DFT results

Task: estimate the r2SCAN meta-GGA result for orthorhombic LiHgAsO$_{4}$ [Pnma, orthorhombic].
Answer: crystallographic density D$_{x}$ 6.31 g/cm3, decomposition energy (negative if stable) 38 meV per atom and cohesive energy 3.67 eV/atom

Task: estimate the r2SCAN meta-GGA result for monoclinic Ni$_{3}$Ge$_{4}$ [C2/m, monoclinic].
Answer: crystallographic density D$_{x}$ 7.88 g/cm3, decomposition energy (negative if stable) 37 meV per atom, cohesive energy 4.39 eV/atom and electronic density of states at the Fermi level N(E$_{F}$) 0.41 per eV per atom

Task: estimate the r²SCAN+rVV10 result for Tl2Se2S [Cmc21].
Answer: crystallographic density D$_{x}$ 7.03 g/cm3 and cohesive energy 2.88 eV/atom

Task: estimate the r²SCAN+rVV10 result for monoclinic LiSbF$_{4}$ (lithium tetrafluoroantimonate) [P2$_{1}$/c, monoclinic].
Answer: crystallographic density D$_{x}$ 3.94 g/cm3, decomposition energy (negative if stable) 28 meV per atom and cohesive energy 4.02 eV/atom

Q: What does r²SCAN+rVV10 give for monoclinic Co$_{2}$SnAs [P2$_{1}$/c, monoclinic]?
A: The crystallographic density D$_{x}$ is 8.99 g/cm3, the decomposition energy (negative if stable) is 3 meV per atom, the cohesive energy is 4.24 eV/atom and the electronic density of states at the Fermi level N(E$_{F}$) is 0.13 per eV per atom.

Task: estimate the r2SCAN meta-GGA result for orthorhombic NaMn$_{2}$N$_{3}$ [Cmc2$_{1}$, orthorhombic].
Answer: crystallographic density D$_{x}$ 3.98 g/cm3, decomposition energy (negative if stable) 97 meV per atom, cohesive energy 4.01 eV/atom and electronic density of states at the Fermi level N(E$_{F}$) 0.26 per eV per atom

Q: What does r2SCAN meta-GGA give for SmCu2Ga2 [P4/nmm]?
A: The crystallographic density D$_{x}$ is 8.04 g/cm3, the decomposition energy (negative if stable) is 3 meV per atom and the electronic density of states at the Fermi level N(E$_{F}$) is 0.46 per eV per atom.

Task: estimate the r²SCAN+rVV10 result for orthorhombic La$_{2}$HfSe$_{5}$ [Pnma, orthorhombic].
Answer: crystallographic density D$_{x}$ 7.18 g/cm3, decomposition energy (negative if stable) -24 meV per atom and cohesive energy 5.66 eV/atom

Q: What does r2SCAN meta-GGA give for Na3Pt4Ge4 [I-43m]?
A: The crystallographic density D$_{x}$ is 8.51 g/cm3, the decomposition energy (negative if stable) is -26 meV per atom, the cohesive energy is 4.31 eV/atom and the electronic density of states at the Fermi level N(E$_{F}$) is 0.26 per eV per atom.

Task: estimate the r2SCAN meta-GGA result for hexagonal Ti$_{24}$Ge$_{8}$C$_{17}$ [P$\bar{6}$m2, hexagonal] (spin-restricted).
Answer: crystallographic density D$_{x}$ 5.38 g/cm3, cohesive energy 6.46 eV/atom and electronic density of states at the Fermi level N(E$_{F}$) 0.309 per eV per atom

Task: estimate the r²SCAN+rVV10 result for hexagonal Y$_{3}$Zr$_{2}$Sb$_{3}$ [P6$_{3}$/mcm, hexagonal].
Answer: crystallographic density D$_{x}$ 6.76 g/cm3, decomposition energy (negative if stable) 31 meV per atom, cohesive energy 5.22 eV/atom and electronic density of states at the Fermi level N(E$_{F}$) 0.52 per eV per atom

Q: What does r²SCAN+U give for monoclinic Mn$_{6}$Au(P$_{3}$O$_{10}$)(P$_{2}$O$_{7}$)$_{2}$ [P2$_{1}$/m, monoclinic]?
A: The crystallographic density D$_{x}$ is 4.15 g/cm3 and the decomposition energy (negative if stable) is 43 meV per atom.

Task: estimate the r²SCAN+rVV10 result for monoclinic SbS [P2$_{1}$/c, monoclinic].
Answer: crystallographic density D$_{x}$ 4.40 g/cm3, decomposition energy (negative if stable) 43 meV per atom and cohesive energy 3.16 eV/atom

Q: What does r2SCAN meta-GGA give for Na3BN2 [P21/c]?
A: The crystallographic density D$_{x}$ is 2.21 g/cm3, the decomposition energy (negative if stable) is -167 meV per atom and the cohesive energy is 3.82 eV/atom.
As measured, it has a density of 2.15 g/cm³ (monoclinic, X-ray density from lattice parameters).

Task: estimate the r2SCAN meta-GGA result for cubic Ba$_{6}$VO$_{8}$ [Fm$\bar{3}$m, cubic].
Answer: crystallographic density D$_{x}$ 5.54 g/cm3, decomposition energy (negative if stable) 167 meV per atom and cohesive energy 5.35 eV/atom

Q: What does r2SCAN meta-GGA give for hexagonal Ca$_{3}$Ag$_{3}$GeP$_{2}$ [P$\bar{6}$2m, hexagonal]?
A: The crystallographic density D$_{x}$ is 5.26 g/cm3, the decomposition energy (negative if stable) is -10 meV per atom, the cohesive energy is 3.61 eV/atom and the electronic density of states at the Fermi level N(E$_{F}$) is 0.22 per eV per atom.